Simulation summary

Compound	Symmetry	Theory	Result
NiRhAl2	P4/mmm	r²SCAN	absorptive part of the interband relative permittivity at 0.5 eV 41; absorptive part of the interband relative permittivity at 0.75 eV 34; absorptive part of the interband relative permittivity at 1 eV 31; absorptive part of the interband relative permittivity at 1.25 eV 22; absorptive part of the interband relative permittivity at 1.5 eV 16; absorptive part of the interband relative permittivity at 2 eV 10
AgHIBr	R3m	r²SCAN+rVV10	energy separation ΔE to the next valence band 0.00 eV
Fr4NpO5	I4	r²SCAN+U	magnetization 0.045 T
lithium aluminum tetrafluoride	C2/c	r²SCAN shifted to the HSE06 gap	refractive index n (λ → ∞) 1.32; electronic contribution to the dielectric constant 1.75; refractive index at 589 nm 1.33; zero-frequency electronic birefringence Δn(0) 0.006; refractive-index anisotropy at 589 nm 0.006; ν_d 140